DFT results

r²SCAN+U run on VSiO(PO4)2 (space group P4/ncc) finished: formation energy from the elements = -2.61 eV/atom